Sr2Cu2TeO6Br2 (P21/c)
functional: r2SCAN meta-GGA
mean phonon frequency (Sr): 112 cm-1
mean phonon frequency (Cu): 211 cm-1
mean phonon frequency (Te): 252 cm-1
mean phonon frequency (Br): 90 cm-1
mean phonon frequency (O): 447 cm-1

colquiriite LiCAF
functional: r2SCAN meta-GGA
mean phonon frequency (Li): 378 cm-1
mean phonon frequency (Ca): 226 cm-1
mean phonon frequency (Al): 465 cm-1
mean phonon frequency (F): 316 cm-1

K4BaSi3O9 (Ama2)
functional: r2SCAN meta-GGA
mean phonon frequency (K): 129 cm-1
mean phonon frequency (Ba): 102 cm-1
mean phonon frequency (Si): 584 cm-1
mean phonon frequency (O): 446 cm-1

hexagonal CsDyS2 (P63/mmc, #194)
functional: r2SCAN+rVV10
mean phonon frequency (Cs): 69 cm-1
mean phonon frequency (Dy): 107 cm-1
mean phonon frequency (S): 220 cm-1